- reaction Rh(C2H4)2(Cp)* → Rh(cyclo[CCHCHCHCH])(C2H4)2* + H* on Rh(111): optB88-vdW//rev-vdW-DF2 (remark: this method puts whole depositions too far uphill) reaction energy (each species adsorbed separately) -1.64 eV
- gas-phase ReOF<sub>3</sub> fragmenting into ReOF<sub>2</sub> and atomic fluorine: B2GP-PLYP-D3(BJ)//ωB97X-D3(BJ) (remark: not checked against measurements) bond dissociation energy at 0 K 4.03 eV
- 4H-SiC in P63mc, interstitial O next to interstitial O, 4H polytype, charge -1, spin 1/2, about C1 symmetry, nucleus: Si with 4 C at 1.86 to 1.90 Å, 1.86 Å from the atom with the most spin: PBEsol on HSE06 geometries (remark: this charge is never the stable one; the isotropic part lacks core polarization) isotropic ²⁹Si hyperfine coupling a 9.54 MHz, axial ²⁹Si hyperfine coupling b (A∥ = a + 2b) -1.73 MHz
- a free-standing (100) film of 6 cation layers cut from polar orthorhombic (Pca21) HfO2, polar axis c, 2×1 cell, bare: one-shot HSE06 on r2SCAN+rVV10 orbitals and geometries (remark: not checked against measurements; the k-mesh can miss a band edge) ionisation energy (mean of both faces) 8.44 eV, electron affinity (mean of both faces) 2.90 eV, theoretical band gap (counting any surface states) 5.5 eV
- parallel bilayer of BN midway between Ab Bc and Ab Ca stacking, stacking order: bottom → top, anions: uppercase: HSE06-D3(BJ) on r2SCAN+rVV10 geometries (remark: not checked against measurements; sensitive to the layer spacing, which this method didn't relax) energy relative to Ab Bc stacking 3.53 meV per unit cell
- amorphous multicomponent oxide with In, Ga and Zn cations in a mole ratio of 2:2:1, Ga atom (bonded to 4 O at 1.80 to 1.90 Å), sample 8, generated by quenching, no defect introduced: r2SCAN with semicore states (remark: such values missed their lab check; a learned potential made the glass) quadrupole coupling C_Q of ⁷¹Ga 23.2 MHz
- fluorine-passivated Si(100)-2×1 surface with one fluorine atom on each dimer atom, etch step (*Si)SiF3 + H2O(g) → *SiH + SiF3(OH)(g) (H2O breaking the last Si-Si back bond; once the site has reacted with 2 F2), 1.18 nm² surface cell: HSE06-D3(BJ)//r2SCAN+rVV10 with a CCSD(T) cluster correction (remark: r2SCAN+rVV10 missed its lab check on barriers; a higher saddle may lie on the way; may include the relief of strain in an etched pit; the saddle covers only a later part of the step; the saddle covers only part of the step) reverse barrier (from the adsorbed products) 2.15 eV
- reaction between adsorbed RhF<sub>2</sub> and one hydrogen adatom giving surface-bound RhF and HF on the Si-terminated (011) face of MnP-structured RhSi (axes chosen so that b < a < c): harmonic transition-state theory on rev-vdW-DF2 (remark: this method missed its lab check on barriers; a bond is so stretched that an adsorbate may be little more than its pieces; the saddle is only one stage's, and another may be higher; DFT didn't follow the whole path; a reactant or product has no intact minimum) log10 of the backward rate constant in s⁻¹ (300 °C, per site at unit coverages) 9.4
- atomic O adsorbed on a free monolayer of MoS2, with one top S in 16 missing, 0.72/nm² coverage: HSE06-D3//r2SCAN+rVV10 (remark: not checked against measurements) adsorption energy (negative if bound) -6.84 eV, adsorption energy (against half a free O2 molecule) -4.13 eV
- Si0.5Ge0.5(100)-(2×1), with one H on each dimer atom, F atom (bonded to Si of the surface; F-surface Si 1.65 Å) of reacted ClF3 (split into Cl (on Si) and 3 × F (on Si)), coverage 0.82 per nm²: r2SCAN ΔSCF on r2SCAN+rVV10 geometries (remark: one random arrangement of the alloy; other products may be lower) core-level F 1s binding energy (from the vacuum level of the adsorbate-free surface, calibrated to one measured line) 690.33 eV
- gas-phase ion-pair formation e⁻ + Si(nPr)(OMe) → Si(OMe)⁺ + nPr⁻ + e⁻: r2SCAN-D4//ωB97X-D3(BJ) (remark: not checked against measurements) thermochemical threshold energy at 0 K 9.30 eV
- the reaction SiIOCH(CH2N(CH3)2)(CH3)* → SiOCH(CH2N(CH3)2)(CH3)* + I* on Ni/Si-terminated NiSi(111): rev-vdW-DF2 (remark: not checked against measurements) reaction energy (each species adsorbed separately) -1.05 eV
- porous carbon-doped oxide (SiCOH) with a methyl-to-silicon ratio of 2:3 (Si<sub>27</sub>C<sub>18</sub>O<sub>45</sub>H<sub>54</sub> supercell), one CH4 molecule, most stable site in a single supercell, center 2.82 Å from the nearest unperturbed host atom, shortest guest–host distance d(H–H) = 2.53 Å: r2SCAN on r2SCAN+rVV10 geometries (remark: not checked against measurements; the glass is a bond-switching model) solution energy (from the free gas, negative if bound) -0.07 eV
- the gas-phase dissociative ionization e⁻ + AlBr3(py) → AlBr2(py) + Br⁺ + 2 e⁻, py: pyridine: r2SCAN-D4//ωB97X-D3(BJ) (remark: not checked against measurements) thermochemical threshold energy at 0 K 16.27 eV
- low-density amorphous structure of InGaZnO<sub>4</sub> at 4.75 grams per cubic centimetre, O atom (of a hydroxyl; neighbours Ga at 1.97 Å (which has 4 O), In at 2.24 Å (5 O), Zn at 2.31 Å (5 O); H at 0.966 Å; 0.97 Å from the defect) at interstitial H (charge +1; as a hydroxyl; nearest metals Ga at 2.4 Å, In at 2.6 Å, Zn at 2.8 Å, Ga at 3.2 Å and Zn at 3.3 Å): r2SCAN (remark: such values missed their lab check; a learned potential made the glass) quadrupole coupling C_Q of ¹⁷O -7.16 MHz, field-gradient asymmetry η 0.61
- wurtzite AlN with Ca on 25% of the cation sites and Hf on 25% of the cation sites, stress-free, one quasi-random Al24Ca12Hf12N48 cell: r2SCAN+rVV10 density 5.252 g/cm³, effective polar phonon frequency (perpendicular to c) 522 cm-1, effective polar phonon frequency (along c) 421 cm-1
- TaCl<sub>5</sub>/InP(110), clean surface, associative (non-dissociative) adsorption at 0.68 nm⁻²: r2SCAN+rVV10 deformation energy of the surface 0.27 eV, deformation energy of the adsorbate 0.86 eV, interaction energy of the deformed adsorbate and surface -2.94 eV, nonlocal dispersion term of the adsorption energy -0.51 eV, zero-point energy change on adsorption 0.00 eV, highest harmonic wavenumber of the adsorbate 381 cm-1
- LuZn2 in Imma, r2SCAN structure, axes a < b < c: HSE06 + Boltzmann transport with a constant mean free path (remark: not checked against measurements) transverse orbital magnetoresistance Δρ/ρ (averaged over three axes, with field times mean free path at 100 T nm) 1.0 %, transverse orbital magnetoresistance Δρ/ρ (averaged over three axes, with field times mean free path at 1000 T nm) 27 %, longitudinal orbital magnetoresistance Δρ/ρ (averaged over three axes, with field times mean free path at 100 T nm) 0.41 %, longitudinal orbital magnetoresistance Δρ/ρ (averaged over three axes, with field times mean free path at 1000 T nm) 9.7 %
- F-loss channel forming Co(CO)⁻ in DEA to gaseous CoF(CO): B2GP-PLYP-D3(BJ)//ωB97X-D3(BJ) (remark: not checked against measurements) thermochemical threshold energy at 0 K 4.99 eV
- gas-phase DI channel e⁻ + TaF<sub>3</sub>(NH<sub>2</sub>) → 2e⁻ + TaF<sub>2</sub>(NH<sub>2</sub>)⁺ + F: B2GP-PLYP-D3(BJ)//ωB97X-D3(BJ) (remark: not checked against measurements) thermochemical threshold energy at 0 K 12.86 eV
- amorphous Ga-Zn oxide (Ga:Zn = 1:5), O atom (bonded to 1 Ga and 3 Zn; 3.15 Å from the defect) at interstitial H (charge +1; as a hydroxyl; nearest metals Ga at 2.3 Å, Zn at 2.6 Å, Ga at 2.7 Å, Zn at 2.9 Å and Zn at 3.1 Å): r2SCAN (remark: such values missed their lab check; a learned potential made the glass) quadrupole coupling C_Q of ¹⁷O 2.26 MHz, field-gradient asymmetry η 0.56
- gas-phase reaction [Sr(OtBu)2]2 → 2 Sr(OtBu)2: a collision-limit estimate on ωB97M-V//PBE0-D3(BJ) (remark: not checked against measurements) log10 of an upper bound on the high-pressure rate constant in s⁻¹ (200 °C) -7.1, log10 of an upper bound on the high-pressure rate constant in s⁻¹ (300 °C) -2.0, log10 of an upper bound on the high-pressure rate constant in s⁻¹ (400 °C) 1.6
- F on O's site in amorphous Ga-Zn oxide (Ga:Zn = 1:2), charge -1, as a fluoride ion, with two electrons trapped near it, with F bonded to Ga at 1.87 Å, Zn at 2.03 Å: r2SCAN (remark: a learned potential made the glass) highest harmonic wavenumber of the defect's atoms, with the host held 456 cm-1, Bader charge of that F -0.80 e
- amorphous SiO2 with 4.1 Si-CH3 per nm², etch step (*O)3Si(CH3) + HF(g) + H2O(g) → (*O)2SiF(CH3) + *OH + H2O(g) (HF breaking the Si-O back bond, with H2O as the proton's relay), at the Si that starts bonded to O at 1.61, O at 1.64, O at 1.66 and C at 1.84 Å, whose 1.66 Å bond breaks, 1.45 nm² cell: r2SCAN+rVV10 (remark: one patch of a glass that a learned potential made; one site of one small amorphous model; charges from the smooth valence density) Bader charge of the reacting Si atom at the transition state 3.13 e, Bader charge of the reacting F atom at the transition state -0.85 e